DFT results

| crystal | space group | system | theory | remark | result |
|---|---|---|---|---|---|
| Ba2ZrPbO6 | P4/mmm | (110) in-plane biaxial strain of +1% | DFT-PBE | - | lattice parameter a 6.046 Å; lattice constant c 4.331 Å; mass density 7.021 g/cm3; ⟨dNN⟩ 2.297 Å; distance from oxygen to the closest atom in its first coordination shell 2.076 Å; longest O bond length in the first coordination shell 2.208 Å |
| LuCrO3 | R-3 | at the lattice parameters of LaCrO3 | DFT-PBE | - | magnetic moment 0.00 Bohr magnetons per atom |
| ordered Ta0.5Nb0.5C | R-3m | +0.75% uniaxial strain parallel to [0001] | DFT-PBEsol | without LO-TO splitting | highest Γ-point phonon frequency 668 cm^-1 |
| Cs2AuCuO2 | C2/m | - | DFT-PBEsol | - | Au-site bond length averaged over the 2 nearest neighbours 2.023 Å |
| Sr2CrHfO6 | Fm-3m | - | SevenNet-0 (machine-learned potential) | without LO-TO splitting | highest Γ-point phonon frequency 751 cm^-1 |
| InAlGa3Sb5 | Pm | ε = +3% along [001], all other strain components zero | CHGNet 0.3.0 (machine-learned potential) | - | elastic strain energy 3.896 meV per atom; longitudinal stress in uniaxial tension (+) or compression (−) 1.288 GPa |
| PHF2 | P212121 | at 1.5 GPa | DFT-r2SCAN | - | calculated bandgap 3.09 eV |
| NbVO5 | Cm | (001) in-plane biaxial strain of -1.2% | DFT-PBEsol | - | electron band mass 1.33 mₑ |